At the r2SCAN, against HSE06's band edges level, interstitial H in MgZnTeSe (P3m1) shows a depth of the donor charge transition level from the CBM of 1.50 eV, an acceptor charge transition level referenced to the VBM of 0.69 eV, a min(ET − EV, EC − ET) for the deepest defect level of 0.69 eV and an E_f(H_i⁺, EF = E_VBM) of 1.21 eV.